First-principles data

When LuZrZn₆ (P6̄m2) is calculated with DFT-PBEsol, the volume per atom is 16.2 Å^3/atom.